DFT results

Crystal & Functional & Ground-spin-state multiplicity \\
\hline
gaseous OsCp2 & ωB97M-V//PBE0-D3(BJ) & 1 \\